PBE0-D3(BJ)//ωB97X-D3(BJ) predicts that the gas-phase dissociative electron attachment e⁻ + Mg(NEt2)(OH) → Mg(OH) + NEt2⁻ (remark: not checked against measurements) has a thermodynamic energy threshold E$_{thr}$ at 0 K of 2.22 eV.
HSE06 on r2SCAN geometries gives an In atom (neighbours O at 2.07, 2.13, 2.14, 2.17 and 2.34 Å; nearest metal Ga at 3.28 Å; 5.01 Å from the defect) at an O vacancy (charge +1; the missing O was bonded to 1 In and 3 Zn; nearest metals Zn at 1.9 Å, Zn at 2.1 Å, In at 2.1 Å, Zn at 2.5 Å and Ga at 3.3 Å) in a-InGaZnO$_4$ (remark: a learned potential made the glass; it may ionize in a larger cell; this form is never the stable one in HSE06) a local s spin magnetization inside the PAW sphere of 0.005 electrons, a p-projected spin density integrated over the atomic PAW sphere of 0.002 electrons and a net spin of d character in the atom's projector augmented-wave sphere of 0.000 electrons.
r2SCAN predicts that a Ga atom (bonded to 4 O at 1.79 to 1.93 Å) in a-InGaZnO (In:Ga:Zn = 1:3:6) (non-defective cell, melt-quench realization 2) (remark: such values missed their lab check; a learned potential made the glass; the sign means little, as η is near 1) has a C_Q(⁷¹Ga) of 25.6 MHz and a η (EFG) of 0.93.
TASK predicts that substitutional Al on an Ga site with added F near the amorphous Al$_2$O$_3$/amorphous InGaZnO$_4$ interface (d$_{int}$ = 0.4 Å (in a-InGaZnO$_4$, from interface #1)) (remark: one site in one model; the glass itself may hold the carrier; includes a wider rearrangement of the stack; the same calculation in HSE06 missed its lab check) has a trap energy E$_T$ − E$_V$ for the +2/-1 transition, with respect to the a-InGaZnO$_4$ valence band of 0.75 eV and a trap energy E$_T$ − E$_V$ for the +1/-1 transition, with respect to the a-InGaZnO$_4$ valence band of 0.58 eV.
LAK on r2SCAN geometries predicts that a Ga atom (neighbours O at 1.86, 1.86 and 1.94 Å; nearest metal Ga at 3.07 Å; 1.73 Å from the defect) with the most spin in its sphere at an O vacancy (charge +1; the missing O was bonded to 2 Ga and 1 Zn; nearest metals Ga at 1.7 Å, Ga at 2.9 Å, Zn at 3.0 Å, Ga at 3.0 Å and Ga at 3.7 Å) in non-crystalline Ga-Zn oxide of metal composition Ga:Zn = 1:1 (remark: not checked against measurements; a learned potential made the glass; the isotropic part lacks core polarization; this form is never the stable one in HSE06) has an isotropic component of the ⁶⁹Ga hyperfine coupling tensor of 3565 MHz, a smallest-magnitude principal value of the ⁶⁹Ga hyperfine tensor of 3480 MHz, a gallium-69 principal hyperfine parameter A of intermediate magnitude of 3480 MHz and a gallium-69 principal hyperfine parameter A of largest magnitude of 3733 MHz.
PBE0-D3(BJ) gives the gas-phase reaction Si(allyl)Me3 → SiMe3 + allyl (remark: not checked against measurements) a BDE_298 of 301.3 kJ/mol and a ΔS$_{rxn}$ at 298 K and 1 bar of 167 J/(mol K).
HSE06 gives oxygen interstitial (O_i) in amorphous In-Zn oxide with In:Zn = 2:1 (at a site where it rests at charge 0 as a peroxide ion, with O bonded to Zn at 1.96 Å, In at 2.20 Å, In at 2.56 Å, and O bonded to Zn at 2.03 Å, In at 2.23 Å, Fermi level at the conduction band minimum, against ½O2) (remark: a learned potential made the glass; not checked against measurements, and a related check on crystals missed; a single hole may be bound too weakly; one site in one model) a defect formation energy E^f[X^q] for q = -1 of 0.38 eV.
LDA on r2SCAN+rVV10 geometries gives a free-standing (101) film of 6 cation layers cut from tetragonal (P42/nmc) ZrO2 (indexed on a 3.6 × 3.6 × 5.2 Å cell, bare, doped with 2 La for Zr and 1 O vacancy per 45 Å² cell, dopants in the outermost cation layer) (remark: not checked against measurements) a La dissolution energy from hexagonal-phase La$_2$O$_3$, with monoclinic ZrO$_2$ as by-product of -1.052 eV per La and a dopant-induced shift in the vacuum-level step ΔE$_{vac}$ (dopant side minus far side) of -0.44 eV.